Computed values

the aqueous cleavage of the Hf-O bond of Hf(OH)3-OAl(OH)2(H2O) (a cluster model of doped or mixed HfO2) by HF2⁻ (1 M etchant, 3 more waters treated explicitly, bond from the metal to the incoming group forms first) was studied in PBE0-D3(BJ)/SMD//B3LYP-D4 (remark: this method missed its lab check; the metal has fewer neighbors than in many solids, so may react far more easily than its film; the metal may hold too few waters; ωB97M-V's barriers on metals are below measured ones; forms with a further bridge, which can be much lower, were left out), where its free energy of activation ΔG$_{act}$ (25 °C, max. rise from reactants or any prior minimum) equals 49.4 kJ/mol and its lg(k/s⁻¹) per bond from Eyring theory at 25 °C and c(etchant) = 1 mol/L equals 4.1.
An O atom (bonded to 4 In; 3.35 Å from the defect) at an O vacancy (charge +2; the missing O was bonded to 4 In and 1 Ga; nearest metals Ga at 2.2 Å, In at 2.2 Å, In at 2.4 Å, In at 2.5 Å and In at 2.6 Å) in amorphous oxide of In and Ga in the atomic ratio 3:1 was studied in r²SCAN (remark: such values missed their lab check; a learned potential made the glass; includes a lasting rearrangement of the glass), where its ¹⁷O QCC (C_Q) equals -1.79 MHz and its EFG asymmetry parameter η equals 0.31.